First-principles data

free-standing HfO2 slab (parent phase: monoclinic P21/c, orientation: (010), cation layers: 6), pristine surface; HSE06 on r2SCAN+rVV10 geometries (remark: not checked against measurements; the k-mesh can miss a band edge); mean IE of the two faces: 9.12 eV; electron affinity averaged over both surfaces: 3.58 eV; calculated energy gap (counting any surface states): 5.5 eV
a free-standing (010) film of 6 cation layers cut from polar orthorhombic (Pca21) ZrO2, polar axis c, with 2 NH3 taken up on each face per 27 Å² cell; r2SCAN+rVV10 (remark: not checked against measurements; sensitive to the arrangement of H; the k-mesh can miss a band edge); mean IE of the two faces: 4.90 eV; electron affinity averaged over both surfaces: 0.89 eV; calculated energy gap (counting any surface states): 4.0 eV
free-standing Hf0.5Zr0.5O2 slab (parent phase: monoclinic P21/c, orientation: (111), cation layers: 5), layered Hf/Zr ordering, 4 adsorbed HF per face, 49 Å² surface cell; r2SCAN+rVV10 (remark: not checked against measurements; sensitive to the arrangement of H; the k-mesh can miss a band edge); ionization energy of the surface with the higher vacuum level: 7.57 eV; ionization potential (IP) at the face with the lower vacuum level: 7.52 eV; E_vac − E_CBM at the surface with the higher vacuum level: 3.16 eV; electron affinity (EA) on the lower-vacuum-level side: 3.10 eV; calculated energy gap (counting any surface states): 4.4 eV